At the PET-OMAD-S (machine-learned potential) level, ZrBi [P2_13, #198] shows a formation energy of -0.49 eV/atom.

At the r2SCAN+rVV10 level, Al on the Co site (Al_Co) in CoNiB [Fdd2, #43] (site fraction 1/8) shows a density of states within about 0.4 eV of the Fermi level of 0.650 states/eV per atom.

According to PBEsol, CeAl2Ge2 [P-3m1, #164] has a density of states within about 0.2 eV of the Fermi level of 1.617 states/eV per atom, a spin polarisation near the Fermi level of 67.60 % and a largest spin moment on one atom of 0.750 μB.

According to r2SCAN, As on the N site (As_N) in ScZrN2 [R-3m, #166] (site fraction 1/14) has a density of states within about 0.4 eV of the Fermi level of 0.240 states/eV per atom.

According to r2SCAN+rVV10, a neutral missing Pt atom (v_Pt) (next to 4 S and 2 Se) in Pt2S2SeTe [P2/m, #10] (24 atoms per supercell) has a mean outward shift of the defect site's first shell of neighbours of 0.154 Å and a largest shift of a host atom of 0.266 Å.

According to HSE06, a (0001)-oriented ScTi3In3 surface [P6_3/m, #176] (slab thickness = 11.7 Å) has a work function of 4.05 eV.

At the r2SCAN+SOC level, the (101) surface of Sr2Pd [I4/mcm] (12.7 Å film) shows a density of states within about 0.2 eV of the Fermi level of 0.545 states/eV per atom.

According to r2SCAN, Mg2AuSn [P4/mmm, #123] has a volume of 20.7 Å³/atom.

At the EV93 level, a (11-20)-oriented HgSbP surface [P3m1, #156] (slab thickness = 9.6 Å) shows an electron affinity of 3.54 eV.

According to HSE06, CaH2F4 [Fddd, #70] has a theoretical widest gap near the Fermi level of 9.986 eV and a theoretical gap between filled and empty levels of 9.986 eV.

At the HISS level, a (11-20)-oriented slab of TiAuAl (thickness ≈ 11 Å, In substituted for the outermost Al) shows a theoretical band gap of 0.00 eV.

According to MACE-MPA-0 (machine-learned potential), Cu4TiSiSe2Te4 [Cm, #8] has a formation energy of -0.23 eV/atom.

At the HSE06 level, PtI3 [C2/c, #15] shows a theoretical band gap of 0.98 eV.

At the PET-OMAD-S (machine-learned potential) level, a neutral missing Mg atom (v_Mg) (next to 3 Ag, 1 Ga and 10 Mg) in Mg6Ag2Ga [P-3m1, #164] (36-atom supercell, referenced to the pure elements) shows a formation energy of 0.14 eV.

At the r2SCAN level, Ir4Co [I4/m, #87] shows a volume of 13.7 Å³/atom.

According to HSE03, O on the S site (O_S) (next to 1 Ag, 2 Sc and 1 Zr) in ScAgZrS4 [Imma, #74] (site fraction 1/16) has a theoretical widest gap near the Fermi level of 1.295 eV and a theoretical gap between filled and empty levels of 1.295 eV.